Simulation summary

Nb2Mo2S5Se3 (P3m1) / GFN1-xTB (tight binding) / N(E) within ~0.4 eV of EF: 0.572 states/eV per atom
Bi2GaInO6 (P-6m2) / SevenNet-0+D3(BJ) (machine-learned potential) / min. optical phonon freq. at Γ (imag. as negative): 48.01 cm^-1
LaIr3GeSi (P63/mmc) / r2SCAN (remark: doubtful: it includes the strain energy of another functional's geometry) / energy relative to the ordered P-6m2 structure: 6.719 meV atom⁻¹
Sc2CrPdSi3 (Pnma) / PBE / formation energy per atom: -0.62 eV per atom
MgCd3Se4 (Amm2), +1.5% uniaxial strain along [100] / PBE / longest Cd bond length in the first coordination shell: 2.692 angstrom / average Poisson strain: -0.523 %
rock salt strontium telluride (Fm-3m), +1.6% biaxial strain in the (001) plane / MACE-MPA-0 (machine-learned potential) / strain energy Es: 5.028 meV atom⁻¹ / mean in-plane normal stress in the tension-positive convention: 1.275 GPa
Co3Ni3Cd2N2 (P-4m2) / PBEsol / crystallographic density Dx: 9.214 g/cm^3 / mean distance to the closest neighbouring atom: 2.050 angstrom / a: 3.789 angstrom / unit-cell parameter c: 7.605 angstrom
vanadium ditelluride (VTe2), free-standing 2D crystal / PBE (remark: doubtful) / N(E) within ~0.2 eV of EF: 0.608 states/eV per atom / spin polarisation near the Fermi level: 9.13 %
NaCl-type cerium monoxide, -1.5% biaxial strain in the (111) plane, other dimensions held / PBEsol (remark: doubtful) / N(E) within ~0.2 eV of EF: 1.158 states/eV per atom
ScInCd2Al2O8 (Pm), at 3 GPa / PBE / volume: 12.2 A^3/atom
LiAlHf2O6 (P4/mmm) / MACE-MPA-0 (machine-learned potential) (remark: without LO-TO splitting) / highest-frequency Γ mode without LO–TO splitting: 808 cm^-1
cubic potassium hexachlorotellurate (Fm-3m) / HSE06+D3(BJ) / computed smallest direct gap: 3.473 eV
LGSe (LiGaSe2) (R3m), +1.2% shear strain between [1-100] and [0001] / PET-OMAD-S (machine-learned potential) (remark: without LO-TO splitting) / highest-frequency Γ mode without LO–TO splitting: 433 cm^-1
TaCrP2 (P3m1) / PBE / N(E) within ~0.2 eV of EF: 0.714 states/eV per atom / mean magnitude of the group velocity on the Fermi surface: 1.747 10⁵ m/s / spin polarisation near the Fermi level: 46.35 % / largest local spin magnetic moment μ_spin: 1.709 μB
In3NPAs (P3m1) / PBEsol+SOC / N(E) within ~0.2 eV of EF: 0.115 states/eV per atom
HfSnO4 (Pm) / PBE (remark: doubtful: it includes the strain energy of another functional's geometry) / total energy with respect to the P21/m configuration with 40% unlike-atom pairs: 8.650 meV atom⁻¹
GeSiO4 (P63mc), at 5 GPa / HSE06@PBE / computed smallest direct gap: 6.332 eV
Cd2Hg3Zn3S8 (P3m1) / WC (remark: doubtful: it includes the strain energy of another functional's geometry) / formation energy per atom: -0.47 eV per atom
InGaO3 (Cm), -0.8% uniaxial strain along [001] / PBE / average electron effective mass: 0.19 m0
3R-silver chromite / WC / net spin moment: 0.75 Bohr magnetons per atom
TiIr2PtSi4 (Pm), -3% uniaxial strain along [010] / r2SCAN / longest Ti bond length in the first coordination shell: 2.635 angstrom / average Poisson strain: 1.679 %
Sr2AsH (P4/mmm), -3% biaxial strain in the (001) plane / PBEsol (remark: doubtful) / N(E) within ~0.2 eV of EF: 0.034 states/eV per atom
hexagonal FeGe (P6/mmm) / r2SCAN (remark: doubtful) / formation energy per atom: 0.00 eV per atom
CdZnO2 (P3m1) / PBEsol / volume: 13.9 A^3/atom